DFT results

PBE predicts that indium gallium zinc oxide (InGaZnO$_{4}$) (space group R3m) ((0001) in-plane biaxial strain of -0.8%) has an energy relative to the unstrained cell of 1.247 meV/atom and a mean in-plane stress, positive in tension of -2.093 GPa.
r²SCAN gives AsNa$_{3}$Se$_{3}$ (space group R3c) (at the lattice parameters of Ag$_{3}$AsSe$_{3}$) (remark: doubtful) a hole mass (harmonic mean over directions) of 1.276 m_e.